Simulation summary

| Formula | Symmetry | Theory | Result |
|---|---|---|---|
| Nb₆RhZn | I4/mmm, No. 139 | r2SCAN meta-GGA | average Bader charge of Nb 0.33 e; average Bader charge of Rh -1.50 e; average Bader charge of Zn -0.50 e |
| Tl₂NpO₂F₄ | C2/m, No. 12 | r2SCAN+U | average Bader charge of Tl 0.90 e; average Bader charge of Np 2.99 e; average Bader charge of O -0.91 e; average Bader charge of F -0.74 e |
| Cs₂Rb₂OCl₂ | I4/mmm, No. 139 | r2SCAN+rVV10 | average Bader charge of Cs 0.81 e; average Bader charge of Rb 0.80 e; average Bader charge of O -1.48 e; average Bader charge of Cl -0.87 e |
| MnPd₂As | Fm3̄m, No. 225 | r2SCAN meta-GGA | average Bader charge of Mn 0.95 e; average Bader charge of Pd -0.40 e; average Bader charge of As -0.16 e |
| Ho₃NSe₃ | C2/c, No. 15 | r2SCAN meta-GGA | average Bader charge of Ho 1.92 e; average Bader charge of N -1.82 e; average Bader charge of Se -1.31 e |
| La2Mg4FeRh | Amm2 | r2SCAN meta-GGA | average Bader charge of La 1.04 e; average Bader charge of Mg 1.00 e; average Bader charge of Fe -2.85 e; average Bader charge of Rh -3.23 e |
| Zr₆RuBr₁₅ | Im3̄m, No. 229 | r2SCAN+rVV10 | average Bader charge of Zr 1.95 e; average Bader charge of Ru -2.29 e; average Bader charge of Br -0.63 e |
| MgCoF₅ | Immm, No. 71 | r2SCAN+U | average Bader charge of Mg 1.82 e; average Bader charge of Co 2.04 e; average Bader charge of F -0.77 e |
| PbBOF₃ | P2₁/c, No. 14 | r2SCAN+rVV10 | average Bader charge of Pb 1.63 e; average Bader charge of B 2.48 e; average Bader charge of O -1.61 e; average Bader charge of F -0.83 e |
| LaAuSi₂ | Cmcm, No. 63 | r2SCAN meta-GGA | average Bader charge of La 1.50 e; average Bader charge of Au -0.85 e; average Bader charge of Si -0.33 e |
| La2RhSn3 | Cm | r2SCAN meta-GGA | average Bader charge of La 1.38 e; average Bader charge of Rh -1.21 e; average Bader charge of Sn -0.52 e |
| CuF₂ | Pbcn, No. 60 | r2SCAN+U | average Bader charge of Cu 1.46 e; average Bader charge of F -0.73 e |
| Ti₅Ta₅Ge₆ | Amm2, No. 38 | r2SCAN meta-GGA | average Bader charge of Ti 1.14 e; average Bader charge of Ta 0.64 e; average Bader charge of Ge -1.48 e |
| Mg3Rh3Bi | R-3m | r2SCAN meta-GGA | average Bader charge of Mg 1.57 e; average Bader charge of Rh -1.55 e; average Bader charge of Bi -0.04 e |
| Sr12RhAu6 | R-3 | r2SCAN meta-GGA | average Bader charge of Sr 1.22 e; average Bader charge of Rh -2.45 e; average Bader charge of Au -2.04 e |
| CsRb2Ge2Cl7 | C2/m | r2SCAN+rVV10 | average Bader charge of Cs 0.89 e; average Bader charge of Rb 0.88 e; average Bader charge of Ge 1.16 e; average Bader charge of Cl -0.71 e |
| Ag2CuIn | I-4m2 | r2SCAN meta-GGA | average Bader charge of Ag -0.20 e; average Bader charge of Cu -0.02 e; average Bader charge of In 0.41 e |
| CoIrGe₄ | P4/mmm, No. 123 | r2SCAN meta-GGA | average Bader charge of Co -0.36 e; average Bader charge of Ir -1.01 e; average Bader charge of Ge 0.34 e |
| Na₂Cr₂SbS₆ | C2/m, No. 12 | r2SCAN meta-GGA | average Bader charge of Na 0.87 e; average Bader charge of Cr 1.42 e; average Bader charge of Sb 1.50 e; average Bader charge of S -1.01 e |
| PdAg₃Zn₆ | P2₁/m, No. 11 | r2SCAN meta-GGA | average Bader charge of Pd -0.63 e; average Bader charge of Ag -0.27 e; average Bader charge of Zn 0.24 e |
| Au6AlBi | P4/mmm | r2SCAN meta-GGA | average Bader charge of Au -0.46 e; average Bader charge of Al 2.08 e; average Bader charge of Bi 0.68 e |
| Rb₄BiPu₃O₁₂ | P1̄, No. 2 | r2SCAN+U | average Bader charge of Rb 0.86 e; average Bader charge of Bi 1.97 e; average Bader charge of Pu 2.64 e; average Bader charge of O -1.11 e |
| C₉H₁₁N₃O₄ | P2₁, No. 4 | r2SCAN+rVV10 | average Bader charge of C 0.60 e; average Bader charge of H 0.33 e; average Bader charge of O -1.26 e; average Bader charge of N -1.33 e |
| KBaInSb2 | C2/m | r2SCAN+rVV10 | average Bader charge of K 0.75 e; average Bader charge of Ba 1.28 e; average Bader charge of In 0.42 e; average Bader charge of Sb -1.23 e |
| Hf₂In₃ | Fdd2, No. 43 | r2SCAN meta-GGA | average Bader charge of Hf 1.09 e; average Bader charge of In -0.72 e |
| Eu₃Ta₂N₆ | I4/mmm, No. 139 | r2SCAN meta-GGA | average Bader charge of Eu 1.71 e; average Bader charge of Ta 2.45 e; average Bader charge of N -1.67 e |
| Ca2ZnIn | Fm-3m | r2SCAN meta-GGA | average Bader charge of Ca 1.31 e; average Bader charge of Zn -1.02 e; average Bader charge of In -1.60 e |
| TlMn₃(CO₃)₄ | R32, No. 155 | r2SCAN+U | average Bader charge of Tl 1.18 e; average Bader charge of Mn 1.65 e; average Bader charge of C 2.37 e; average Bader charge of O -1.30 e |
| Ca₅ScZn₆ | Cmmm, No. 65 | r2SCAN meta-GGA | average Bader charge of Ca 1.29 e; average Bader charge of Sc 1.41 e; average Bader charge of Zn -1.31 e |
| MgRh₂Al₂ | P4/mbm, No. 127 | r2SCAN meta-GGA | average Bader charge of Mg 1.56 e; average Bader charge of Rh -2.59 e; average Bader charge of Al 1.81 e |
| ZrGeTe₃Se | Cmc2₁, No. 36 | r2SCAN+rVV10 | average Bader charge of Zr 1.74 e; average Bader charge of Ge 0.23 e; average Bader charge of Te -0.43 e; average Bader charge of Se -0.66 e |
| HfRh | Pnma, No. 62 | r2SCAN meta-GGA | average Bader charge of Hf 1.63 e; average Bader charge of Rh -1.63 e |